Calculated properties

At the rMS-RPBEl level, YTi2Al4 (I4/mmm) (remark: doubtful: it includes the strain energy of another functional's geometry) shows an E_f of -0.43 eV per atom.

At the DFT-r2SCAN level, BiInO3 (bismuth indate) (#161) shows an E_f of -1.54 eV per atom.